DFT results

NiTiGe [P-62m] (at the lattice parameters of TiPdGe) was studied in LDA, where its density of states within about 0.2 eV of the Fermi energy equals 0.702 states/eV per atom. AuSb2 [Pnnm] was studied in LDA (VWN), where its density of states within about 0.2 eV of the Fermi energy equals 0.483 states/eV per atom. Within OFR2, Mo5W [P-3m1] is found to have a density of states within about 0.2 eV of the Fermi energy of 0.577 states/eV per atom. ScAuGe [P63mc] (-1% uniaxial strain along [11-20]) was studied in PBEsol, where its density of states within about 0.2 eV of the Fermi energy equals 0.313 states/eV per atom, its E(ε) − E(0) equals 0.713 meV per atom and its stress along the uniaxial loading direction (positive for tension) equals -1.241 GPa.